Cu2CdSnSe3Te [Amm2, #38] by HSE06 (remark: doubtful: it includes the strain energy of another functional's geometry) => energy difference ΔE with respect to the Cm ordered configuration 6.718 meV atom⁻¹
In2AlGa3Se6 [P-1, #2], ordering with P-1 symmetry, 20% of pairs unlike by rev-vdW-DF2 => energy difference ΔE with respect to the Cm ordered configuration 7.174 meV atom⁻¹
TaV3B4 [Pm, #6] by SevenNet-l3i5 (machine-learned potential) => energy difference ΔE with respect to the Cm ordered configuration -18.24 meV atom⁻¹
CoRuCu10 [Cm, #8], Imm2 ordering by PET-OMat-S (machine-learned potential) => energy difference ΔE with respect to the Cm ordered configuration -7.847 meV atom⁻¹
LiCdInTe2Se [P1], P1 order with 56% unlike pairs by LAK (remark: doubtful: it includes the strain energy of another functional's geometry) => energy difference ΔE with respect to the Cm ordered configuration 12.70 meV atom⁻¹
Ga2Te2ClBr [P-1, #2], ordering with P-1 symmetry, 100% of pairs unlike by r2SCAN+D3(BJ) => energy difference ΔE with respect to the Cm ordered configuration -0.393 meV atom⁻¹
CuCdGaS3 [Cm, #8], ordering with P1 symmetry, 57% of pairs unlike by HSE12 (remark: doubtful: it includes the strain energy of another functional's geometry) => energy difference ΔE with respect to the Cm ordered configuration 11.25 meV atom⁻¹
NaZnCdInS4 [P1, #1], ordering with P1 symmetry, 60% of pairs unlike by PBEsol (remark: doubtful: it relaxed to a cell whose proportions differ from the given one's by over 8%) => energy difference ΔE with respect to the Cm ordered configuration 11.34 meV atom⁻¹
Li2HgGeS3Se [P1, #1], ordering with P1 symmetry, 50% of pairs unlike by r2SCAN => energy difference ΔE with respect to the Cm ordered configuration 8.546 meV atom⁻¹
Pt10NiPd [C2/m, #12] by HSE06 (remark: doubtful: it includes the strain energy of another functional's geometry) => energy difference ΔE with respect to the Cm ordered configuration -15.18 meV atom⁻¹
AgGaSeSO8 [C2/m, #12], ordering with C2/m symmetry, 100% of pairs unlike by AM05 (remark: doubtful: it includes the strain energy of another functional's geometry) => energy difference ΔE with respect to the Cm ordered configuration -2.292 meV atom⁻¹
SrVSbO6 [P-1, #2], ordering with P-1 symmetry, 67% of pairs unlike by revTPSS (remark: doubtful: it includes the strain energy of another functional's geometry) => energy difference ΔE with respect to the Cm ordered configuration -2.962 meV atom⁻¹
W2AlInS8 [C2/m, #12], ordering with C2/m symmetry, 0% of pairs unlike by rMS-RPBEl (remark: doubtful: it includes the strain energy of another functional's geometry) => energy difference ΔE with respect to the Cm ordered configuration 9.632 meV atom⁻¹
Co2NiIr2Al5 [P-1, #2], P-1 ordering by SOGGA11 (remark: doubtful: it includes the strain energy of another functional's geometry) => energy difference ΔE with respect to the Cm ordered configuration 2.136 meV atom⁻¹
K2CdGeSe3S [P2, #3] by Hartree-Fock (remark: doubtful: it includes the strain energy of another functional's geometry) => energy difference ΔE with respect to the Cm ordered configuration 1.284 meV atom⁻¹
CaMgAg3AuIn2 [R3m, #160], ordering with R3m symmetry, 50% of pairs unlike by r2SCAN (remark: doubtful: it includes the strain energy of another functional's geometry) => energy difference ΔE with respect to the Cm ordered configuration -12.73 meV atom⁻¹
LiCu2TaSeS3 [Ima2, #46] by sX-LDA (remark: doubtful: it includes the strain energy of another functional's geometry) => energy difference ΔE with respect to the Cm ordered configuration 1.183 meV atom⁻¹
FeCo2Ni2Pt [Amm2, #38], ordering with Amm2 symmetry, 50% of pairs unlike by OFR2 (remark: doubtful: it includes the strain energy of another functional's geometry) => energy difference ΔE with respect to the Cm ordered configuration 8.583 meV atom⁻¹
Hf2NbVN4 [P-1, #2], ordering with P-1 symmetry, 60% of pairs unlike by HSE06 (remark: doubtful: it includes the strain energy of another functional's geometry) => energy difference ΔE with respect to the Cm ordered configuration -3.336 meV atom⁻¹
MgHgSe2 [Cm, #8] by r2SCAN => energy difference ΔE with respect to the Cm ordered configuration 1.481 meV atom⁻¹
Sc4AsTeSe3 [P1, #1], P1 ordering by r2SCAN+SOC (remark: doubtful: it includes the strain energy of another functional's geometry) => energy difference ΔE with respect to the Cm ordered configuration -6.341 meV atom⁻¹
Ge2Bi2Te5 [P1, #1], ordering with P1 symmetry, 56% of pairs unlike by LAK (remark: doubtful: it includes the strain energy of another functional's geometry) => energy difference ΔE with respect to the Cm ordered configuration 1.922 meV atom⁻¹
Cu2HgGeSe3Te [Aem2] by PBEsol => energy difference ΔE with respect to the Cm ordered configuration 1.398 meV atom⁻¹
InGaAl2N3P [Imm2, #44] by PET-OMat-S (machine-learned potential) => energy difference ΔE with respect to the Cm ordered configuration 6.001 meV atom⁻¹
K3NbO2SeS [Cmm2] by HSE12s (remark: doubtful: it includes the strain energy of another functional's geometry) => energy difference ΔE with respect to the Cm ordered configuration 1.883 meV atom⁻¹
Cu2CdSnSeTe3 [Aem2] by r2SCAN => energy difference ΔE with respect to the Cm ordered configuration 1.664 meV atom⁻¹
Ga4TeS3 [C2/m, #12], ordering with P1 symmetry, 50% of pairs unlike by r2SCAN+D3(BJ) (remark: doubtful: it includes the strain energy of another functional's geometry) => energy difference ΔE with respect to the Cm ordered configuration -12.86 meV atom⁻¹
Ba2Sr2SnS5 [P1, #1], ordering with P1 symmetry, 50% of pairs unlike by r2SCAN (remark: doubtful: it includes the strain energy of another functional's geometry) => energy difference ΔE with respect to the Cm ordered configuration -14.81 meV atom⁻¹
ZrTeSe [P1, #1], ordering with P1 symmetry, 67% of pairs unlike by HSE06 (remark: doubtful: it includes the strain energy of another functional's geometry) => energy difference ΔE with respect to the Cm ordered configuration 1.323 meV atom⁻¹
Ag2HgSnS3Se [Pc] by SevenNet-0 (machine-learned potential) => energy difference ΔE with respect to the Cm ordered configuration 61.23 meV atom⁻¹
In2AsP [Cm, #8] by LDA (remark: doubtful: it includes the strain energy of another functional's geometry) => energy difference ΔE with respect to the Cm ordered configuration 1.087 meV atom⁻¹
K2SrZn2Se3S [P1, #1], ordering with P1 symmetry, 44% of pairs unlike by WC (remark: doubtful: it includes the strain energy of another functional's geometry) => energy difference ΔE with respect to the Cm ordered configuration -5.532 meV atom⁻¹